Simulation summary

According to r2SCAN on HSE06 geometries, the copper interstitial adjacent to an indium dopant on a hafnium site (Cu_{i}–In_{Hf}) in monoclinic HfO2 (charge +1, spin 1/2, about C1 symmetry, nucleus: O with 1 Cu at 1.93 Å and 3 Hf at 2.15 to 2.21 Å, 1.93 Å from the atom with the most spin) (remark: in a test radical the isotropic part was over 25% off the all-electron value) has a Fermi contact hyperfine coupling a_iso of ¹⁷O of -44.2 MHz and an axial component of the ¹⁷O hyperfine tensor, (A∥ − A_iso)/2 of -17.9 MHz.